Calculated properties

crystal, symmetry, case, method, remark, result
Si(110) with adsorbed H covering the rest of the surface, -, "band of the symmetric B-H stretch of BH2 bonded to Si (one mode per cell) at the reacting site after the step BH3(g) → BH2* + H* (at two bonded surface atoms (bare Si and bare Si)), 1.3 nm² cell", r²SCAN+rVV10, the product may have lower forms, harmonic wavenumber 2565 cm-1; anharmonic wavenumber (Morse estimate) 2466 cm-1; harmonic wavenumber with D in place of H 1858 cm-1
amorphous SiO2 with 4.1 OH per nm², -, "loss peak (mostly the antisymmetric C-H stretch of CH3 bonded to Si) in the infrared difference spectrum (after less before, reacting groups only, field normal to the surface, 20 cm-1 line width) of the step O-H* + O-SiMe2(NMe2)* → (O)2SiMe2* + HNMe2 (earlier: SiMe2(NMe2)2 binds at O-H and loses NMe2 as HNMe2), 1.5 nm² cell", r²SCAN+rVV10, "such values missed their lab check in r2SCAN+rVV10; one small patch, and a learned potential made the glass; the product may have lower forms", harmonic wavenumber 3099 cm-1
β-Si3N4, P63/m, "N on Si's site, charge 0, C1 symmetry, local vibrational mode: the 3rd highest of 3 found about its light atoms, mainly a stretch of N-N, in a phonon gap", RPBE at r²SCAN's lattice, "its lab check passed, but had no case like this; further local modes may be missing; may lie within the host's longitudinal optical band", harmonic wavenumber 766 cm-1
hydroxylated α-Al2O3(0001) with a bridging OH density of 15.3 nm⁻², -, "band of the torsion of OH bonded to Mo (mixed with the bend of OH bonded to two Al; one mode per cell) at the reacting site after the step O-MoF5* + H2O → O-MoF4(OH)* + HF (earlier: MoF6 binds at O-H and loses F as HF), 1.4 nm² cell", DFT-PBEsol, "such values missed their lab check in r2SCAN+rVV10; the product may have lower forms; less sure, as it couples to atoms that were held", harmonic wavenumber 541 cm-1
hydroxylated m-HfO2(-111) with 2.3 terminal and 2.3 bridging OH groups per nm², -, "band of the Hf-O stretch of OH bonded to two Hf (mixed with the skeletal bend at Hf bonded to two Cl and four O; one mode per cell) at the reacting site after the step O-HfCl3* + H2O → O-HfCl2(OH)* + HCl (earlier: HfCl4 binds at O-H and loses Cl as HCl), 1.3 nm² cell", DFT-PBEsol, "such values missed their lab check in r2SCAN+rVV10; the product may have lower forms; less sure, as it couples to atoms that were held", harmonic wavenumber 427 cm-1
4H-carborundum, "P63mc, no. 186", "H_{i}-O_{i} pair, 4H polytype, charge -1, Cs symmetry, local vibrational mode: the 3rd highest of 4", HSE06 at r²SCAN's lattice, the structure may be metastable in r2SCAN, harmonic wavenumber 1348 cm-1
AlN(10-10) fully covered with Al–NH2 and N–H groups (one adsorbate per top-layer Al or N), -, "gain peak (mostly the C-H stretch of CH3 bonded to N; the higher in wavenumber of 2 such) in the infrared difference spectrum (after less before, reacting groups only, field normal to the surface, 20 cm-1 line width) of the step N-H* + Hf(NMe2)4 → N-Hf(NMe2)3* + HNMe2, 0.9 nm² cell", r²SCAN+rVV10, noisy force constants; the product may have lower forms, harmonic wavenumber 3081 cm-1
zinc-blende GaP, F-43m, "Cd on Ga's site next to interstitial H, charge 0, C3v symmetry, local vibrational mode: the highest of 4, mainly a stretch of P-H", HSE06 at r²SCAN's lattice, -, "harmonic wavenumber (64-site cell, one k-point) 2598 cm-1"
monoclinic zirconium(IV) oxide, "P21/c, no. 14", "F_{i}-H_{i} pair, charge +1, C1 symmetry, local vibrational mode: the 2nd highest of 2, a bend or wag of H across its bond to O", DFT-r2SCAN, -, harmonic wavenumber 896 cm-1; harmonic wavenumber (¹⁸O in place of ¹⁶O at an O 0.97 Å from the defect's H) 892 cm-1